DFT results

DFT (r2SCAN) predicts that an H atom (neighbours In at 1.68 Å (which has 3 O); nearest O at 2.36 and 2.58 Å) at an O vacancy holding one H (charge 0; as H on metal; the missing O was bonded to 2 In and 1 Zn; nearest metals In at 1.9 Å, In at 2.3 Å, Zn at 2.4 Å, In at 3.2 Å and Zn at 3.3 Å) in amorphous InGaZnO4 of low density (5.53 g/cm³) (remark: a learned potential made the glass; this form is never the stable one in HSE06) has a local s spin magnetization inside the PAW sphere of 0.019 electrons.